1. low-density a-InGaZnO4 (ρ = 4.75 g/cm³), Ga atom (bonded to 4 O; 3.16 Å from the defect) at an O vacancy holding one H (charge -1; as H on metal; the missing O was bonded to 2 In, 1 Ga and 1 Zn; nearest metals Zn at 2.1 Å, Ga at 2.2 Å, In at 2.6 Å, Ga at 3.2 Å and In at 3.2 Å): DFT (r2SCAN) (remark: such values missed their lab check; a learned potential made the glass; it may ionize in a larger cell; metals trap two of the electrons, and in HSE06 such forms are almost never as stable as charge +1; includes a lasting rearrangement of the glass) ⁷¹Ga quadrupole coupling C_Q (eQV_zz/h) -17.5 MHz, η_Q 0.11
2. amorphous oxide with a metal composition of In:Ga:Zn = 1:1:2, Ga atom (bonded to 4 O; 3.76 Å from the defect) at an O vacancy (charge 0; the missing O was bonded to 1 In, 1 Ga and 2 Zn; nearest metals In at 1.5 Å, Zn at 2.2 Å, Zn at 2.3 Å, Ga at 2.7 Å and Zn at 3.5 Å): LAK on r2SCAN geometries (remark: such values missed their lab check; a learned potential made the glass) ⁷¹Ga quadrupole coupling C_Q (eQV_zz/h) -7.5 MHz